Computed values

WC run on GaInO₃ (space group R3c, rhombohedral), (112̄0) face, 5.3 Å film (remark: doubtful: it includes the strain energy of another functional's geometry) finished: surface energy = 1.26 J/m²
DFT-LDA run on ZrPtSi₂ (space group Pmn2₁, orthorhombic), (1 0 0) face, 8.1 Å film (remark: doubtful: it includes the strain energy of another functional's geometry) finished: surface energy = 1.47 J/m²
GGA-PBE run on Cd₃SSe₂ (space group Imm2, orthorhombic), (0 1 0) face, 12.7 Å film finished: surface energy = 0.27 J/m²
GGA-PBEsol run on PtPdGe₂ (space group Pmc2₁, orthorhombic), (0 1 0) face, 6.2 Å film finished: surface energy = 1.82 J/m²
BLYP run on GaAlAs₂ (space group R3m, rhombohedral), (112̄0) face, 6.0 Å film (remark: doubtful: it includes the strain energy of another functional's geometry) finished: surface energy = 0.55 J/m²
GGA-PBE run on Ca2NI (space group R-3m), (11-20) surface, 3.8 Å film (remark: doubtful: it includes the strain energy of another functional's geometry) finished: surface energy = 0.33 J/m²
PET-OMAD-S (machine-learned potential) run on GaAlO₃ (space group R3c, rhombohedral), (112̄0) face, 7.3 Å film finished: surface energy = 1.72 J/m²
PET-MAD-S 1.6 (machine-learned potential) run on MgZnF₄ (space group Cmmm, orthorhombic), (1 0 0) face, 6.5 Å film finished: surface energy = 0.59 J/m²
GGA-PBEsol run on quartz (silicon dioxide) (space group P3₂21, trigonal), (0001) face, 7.4 Å film (remark: doubtful: it includes the strain energy of another functional's geometry) finished: surface energy = 2.35 J/m² [observed: SiO2 (quartz, P3121): mean surface energy = 0.78 J/m² (powder)]
GGA-PBE run on CoNiGeSi₃ (space group R3m, rhombohedral), (112̄0) face, 7.7 Å film finished: surface energy = 1.28 J/m²
PET-OMat-S (machine-learned potential) run on CuNiTe2 (space group P-3m1), (10-10) surface, 7.2 Å film finished: surface energy = 0.33 J/m²
GGA-PBEsol run on rock-salt tin antimonide, (0 0 1) face, 6.1 Å film finished: surface energy = 0.25 J/m²
SevenNet-l3i5 (machine-learned potential) run on Co₂NiSi₆ (space group I4/mmm, tetragonal), (1 0 0) face, 5.6 Å film finished: surface energy = 1.55 J/m²
DFT-LDA run on rock-salt rubidium bromide, (1 1 0) face, 14.5 Å film finished: surface energy = 0.33 J/m²
GGA-PBE run on bismuth-I, (0001) face, 11.6 Å film (remark: doubtful: it includes the strain energy of another functional's geometry) finished: surface energy = 0.17 J/m² [observed: Bi (phase not stated): mean surface energy = 0.55 J/m² (523 K)]
GGA-PBE run on GeSiN2O (space group P21), (001) surface, 9.7 Å film finished: surface energy = 1.44 J/m²